compound	symmetry	case	theory	result
BiSbAlS4Br	Cm	biaxially strained by -2.4% in the (001) plane	rVV10	lowest optical phonon at the zone centre (negative if imaginary) 53.19 cm⁻¹
K2TeSe3	Cc	on the lattice of K2TeS3	DFT (PBEsol)	lowest optical phonon at the zone centre (negative if imaginary) 39.27 cm⁻¹; mean electronic relative permittivity 6.135; long-wavelength refractive index (mean over directions) 2.477
MnCo	Pmma	-	SOGGA	lowest optical phonon at the zone centre (negative if imaginary) 162.6 cm⁻¹
MoNi	Pmma	-	r2SCAN meta-GGA	lowest optical phonon at the zone centre (negative if imaginary) 58.45 cm⁻¹
Zr3Pt	Pm-3n	-	HSE03	lowest optical phonon at the zone centre (negative if imaginary) 93.86 cm⁻¹
Heusler TiCu2Al	-	-1.5% strain applied along the [110] axis	vdW-DF2	lowest optical phonon at the zone centre (negative if imaginary) 131.3 cm⁻¹
GeAs2Te4	R-3m	-	DFT-LDA	lowest optical phonon at the zone centre (negative if imaginary) -32.13 cm⁻¹
TaNi2	Fd-3m	-	DFT (PBEsol)	lowest optical phonon at the zone centre (negative if imaginary) 92.20 cm⁻¹